Computed values

Formula & Method & Log10 of the holes per cm³ & Log10 of the compensating charge per cm³ & Supersaturation [eV] \\
\hline
4H-SiC, doped with 10^19.3 cm⁻³ Al, grown at 2000 °C with anion share 1 & VASP (PBEsol with hybrid band edges) & 16.91 & 15.92 & -0.617 \\